excess argon atom in a-Ta4N5, in one cell, at the most stable site, with nearby atoms N 2.53, N 2.57, Ta 2.58, N 2.69, N 2.70, N 2.77, N 2.86, Ta 3.00, Ta 3.05, Ta 3.12 Å away, without zero-point energy by RPBE on rescaled r2SCAN geometries (remark: not checked against measurements; a learned potential made the glass) → E_s at the lowest-energy site per atom, relative to gas-phase Ar 3.82 eV
excess chlorine atom in a-Ti35Si22N43, mean over cells, without zero-point energy by RPBE on rescaled r2SCAN geometries (remark: not checked against measurements; a site's energy may be too low, if the glass itself settled; a most stable site has a host atom moved to another place, and a lower one may have been missed; the glass itself settled at a site, which makes this unsure; a learned potential made the glass) → absorption energy per atom at the most stable site relative to Cl2 gas -1.11 eV
excess oxygen atom in a-Cu50Ta50, in one cell, at the most stable site, with nearby atoms Ta 2.12, Ta 2.15, Ta 2.17, Ta 2.24, Ta 2.25, Ta 2.31 Å away, without zero-point energy by RPBE on rescaled r2SCAN geometries (remark: not checked against measurements; a learned potential made the glass) → energy change per atom on dissolving from triplet O2 gas into the most stable site -3.36 eV
excess argon atom in a-TiN, mean over cells, without zero-point energy by DFT (r2SCAN) (remark: not checked against measurements; the glass itself settled at a site, which makes this unsure; a most stable site has a host atom moved to another place, and a lower one may have been missed; a site's energy may be too low, if the glass itself settled; a learned potential made the glass) → E_s at the lowest-energy site per atom, relative to gas-phase Ar 2.44 eV
excess hydrogen atom in a-Ru72B28, mean over cells, without zero-point energy by RPBE on rescaled r2SCAN geometries (remark: the same calculation in r2SCAN missed its lab check on diffusion barriers; a learned potential made the glass) → absorption energy per atom at the most stable site relative to H2 gas 0.17 eV
excess fluorine atom in a-Ru70Ta30, in one cell, at the most stable site, with nearby atoms Ta 2.08, Ta 2.10, Ru 2.33, Ru 2.35 Å away, without zero-point energy by PBEsol on rescaled r2SCAN geometries (remark: not checked against measurements; a learned potential made the glass) → absorption energy per atom at the most stable site relative to F2 gas -1.81 eV
excess oxygen atom in a-W39Si23N38, in one cell, at the most stable site, with nearby atoms Si 1.61, Si 1.62, N 2.50 Å away, without zero-point energy by RPBE on rescaled r2SCAN geometries (remark: not checked against measurements; a site's energy may be too low, if the glass itself settled; a cell of the glass isn't fully settled; a most stable site has a host atom moved to another place, and a lower one may have been missed; a learned potential made the glass) → energy change per atom on dissolving from triplet O2 gas into the most stable site -3.23 eV
excess carbon atom in a-W4N, mean over cells, without zero-point energy by DFT (r2SCAN) (remark: not checked against measurements; the glass itself settled at a site, which makes this unsure; a cell of the glass isn't fully settled; a most stable site has a host atom moved to another place, and a lower one may have been missed; a learned potential made the glass) → dissolution energy at the most stable site, per atom, with diamond as reference -0.84 eV
excess hydrogen atom in a-Ta50Si20N30, in one cell, at the most stable site, with nearby atoms Ta 1.88, Ta 1.91, Ta 1.95 Å away, without zero-point energy by DFT (r2SCAN) (remark: not checked against measurements; a learned potential made the glass) → absorption energy per atom at the most stable site relative to H2 gas -0.26 eV
an extra O atom in amorphous WN, in one cell, at the most stable site, with nearby atoms W 2.05, W 2.05, W 2.15, W 2.21 Å away, without zero-point energy by RPBE on rescaled r2SCAN geometries (remark: not checked against measurements; a learned potential made the glass) → energy change per atom on dissolving from triplet O2 gas into the most stable site -2.05 eV
an extra Cl atom in amorphous W64B20N16, in one cell, at the most stable site, with nearby atoms W 2.45, W 2.49, W 2.66, W 2.73, N 2.77, N 2.81, N 2.81, N 2.82, W 2.93, W 3.09 Å away, without zero-point energy by DFT (r2SCAN) (remark: not checked against measurements; a most stable site has a host atom moved to another place, and a lower one may have been missed; a learned potential made the glass) → absorption energy per atom at the most stable site relative to Cl2 gas 0.69 eV
excess bromine atom in a-Ti37Al27C36, in one cell, at the most stable site, with nearby atoms Al 2.51, Ti 2.62, Ti 2.66, Ti 2.74 Å away, without zero-point energy by RPBE on rescaled r2SCAN geometries (remark: not checked against measurements; the glass itself settled at a site, which makes this unsure; a most stable site has a host atom moved to another place, and a lower one may have been missed; a learned potential made the glass) → absorption energy per atom at the most stable site relative to Br2 gas 0.18 eV